DFT results

With HSE06 hybrid DFT, we obtain for the Sn_Hf–F_O center in m-HfO₂ (charge 0, spin 1/2, on the O site with 3 Hf at a mean 2.08 Å, about C1 symmetry, nucleus: Hf with 7 O at 2.01 to 2.29 Å, 3.84 Å from the atom with the most spin) (remark: this charge is never the stable one; the isotropic part lacks core polarization) a principal component of A(¹⁷⁷Hf) with the smallest absolute value of 6.37 MHz, an intermediate-magnitude principal value of the ¹⁷⁷Hf hyperfine tensor of 6.94 MHz and a largest-magnitude principal value of the ¹⁷⁷Hf hyperfine tensor of 8.27 MHz.